Calculated properties

We ran ωB97M-V/SMD//B3LYP-D4 on the intermediate in the aqueous oxidation of the Si-Ge bond of Si(GeH3)3-GeH3 (a cluster model of SiGe) by H2O2 with F⁻ (3 further explicit waters, etchant at 1 mol/L, its parts already together, multistep oxidation; at this point: adduct) and found that its Si–Ge(leaving group) Wiberg bond index is 0.70, its charge of the central Si in Knizia's intrinsic atomic orbital scheme is 0.33 e, its partial charge on the leaving germanium from intrinsic atomic orbital analysis is -0.02 e and its Wiberg bond order of the new Si–O bond is 0.35.
When the first transition state in the aqueous oxidation of the Si-Ge bond of SiH(OH)2-GeH3 (a cluster model of SiGe) by H2SO5 (3 further explicit waters, etchant at 1 mol/L, its parts already together, multistep oxidation; at this point: Si-O forms and 2 H transfers) is calculated with ωB97M-V/SMD//B3LYP-D4, the Si–Ge(leaving group) Wiberg bond index is 0.93, the charge of the central Si in Knizia's intrinsic atomic orbital scheme is 1.26 e, the partial charge on the leaving germanium from intrinsic atomic orbital analysis is 0.18 e and the Wiberg index of the developing Si···O bond is 0.11.
We ran ωB97M-V/SMD//B3LYP-D4 on the first intermediate in the aqueous cleavage of the Si-Ge bond of SiH2(OH)-GeH3 (a cluster model of SiGe) by F⁻ with NH4⁺ (3 further explicit waters, etchant at 1 mol/L, its parts already together, associative path; at this point: adduct) and found that its Si–Ge(leaving group) Wiberg bond index is 0.92, its charge of the central Si in Knizia's intrinsic atomic orbital scheme is 0.96 e, its partial charge on the leaving germanium from intrinsic atomic orbital analysis is 0.12 e and its Wiberg bond order of the new Si–F bond is 0.35.
We ran ωB97M-V/SMD//B3LYP-D4 on the first intermediate in the aqueous cleavage of the Si-Ge bond of SiH(GeH3)2-GeH3 (a cluster model of SiGe) by F⁻ with NH4⁺ (3 further explicit waters, etchant at 1 mol/L, its parts already together, associative path; at this point: adduct) and found that its Si–Ge(leaving group) Wiberg bond index is 0.95, its charge of the central Si in Knizia's intrinsic atomic orbital scheme is 0.50 e, its partial charge on the leaving germanium from intrinsic atomic orbital analysis is 0.18 e and its Wiberg bond order of the new Si–F bond is 0.30.
We ran ωB97M-V/SMD//B3LYP-D4 on the transition structure of the aqueous acid hydrolysis (H$_{3}$O⁺) of Si-Ge in the SiH$_{3}$-GeH$_{3}$ model cluster of SiGe (3 further explicit waters, etchant at 1 mol/L, direct path with no adduct; at this point: Si-O forms, Si-Ge breaks and 2 H transfers) and found that its Si–Ge(leaving group) Wiberg bond index is 0.29, its charge of the central Si in Knizia's intrinsic atomic orbital scheme is 0.88 e, its partial charge on the leaving germanium from intrinsic atomic orbital analysis is -0.24 e and its Wiberg index of the developing Si···O bond is 0.53.
When the second saddle point on the path by which water cleaves the Si–Ge bond of the SiGe model compound Si(OH)$_{3}$-Ge(SiH$_{3}$)$_{3}$ in aqueous solution (3 further explicit waters, in pure water, associative path; at this point: Si-Ge breaks and H transfer) is calculated with ωB97M-V/SMD//B3LYP-D4, the Si–Ge(leaving group) Wiberg bond index is 0.62, the charge of the central Si in Knizia's intrinsic atomic orbital scheme is 1.69 e and the partial charge on the leaving germanium from intrinsic atomic orbital analysis is -0.49 e.
When the first intermediate of Si–Ge bond scission in SiH(OH)$_{2}$-GeH$_{3}$ (SiGe cluster model) by aqueous NH$_{2}$O⁻ (3 further explicit waters, etchant at 1 mol/L, associative path; at this point: adduct) is calculated with ωB97M-V/SMD//B3LYP-D4, the Si–Ge(leaving group) Wiberg bond index is 0.83, the charge of the central Si in Knizia's intrinsic atomic orbital scheme is 1.30 e and the partial charge on the leaving germanium from intrinsic atomic orbital analysis is 0.08 e.
When TS2 (aqueous Si–Ge cleavage by NH$_{2}$O⁻, Si(GeH$_{3}$)$_{2}$(OH)-GeH$_{3}$ cluster model of SiGe) (3 further explicit waters, etchant at 1 mol/L, associative path; at this point: Si-Ge breaks) is calculated with ωB97M-V/SMD//B3LYP-D4 (remark: the vibrations don't confirm a saddle), the Si–Ge(leaving group) Wiberg bond index is 0.25, the charge of the central Si in Knizia's intrinsic atomic orbital scheme is 1.04 e and the partial charge on the leaving germanium from intrinsic atomic orbital analysis is -0.31 e.